Calculations on MgBeH₂F₂ (C2, monoclinic) with GGA-PBEsol yield a highest zone-center phonon frequency of the computed cell of 1834 cm^-1. Calculations on SnS₂ (I-42d, tetragonal) with r²SCAN yield a highest zone-center phonon frequency of the computed cell of 364.7 cm^-1.